Computed values

orthorhombic MgCr<sub>2</sub>V<sub>2</sub>S<sub>8</sub> (Imm2) was studied in r2SCAN meta-GGA, where its gap slope with pressure equals -1.0 meV/GPa, its theoretical gap slope with log volume equals 0.07 eV, its theoretical least direct gap slope with log volume equals -0.07 eV, its log moment slope with log volume equals 0.32 and its hydrostatic bulk modulus equals 66.4 GPa.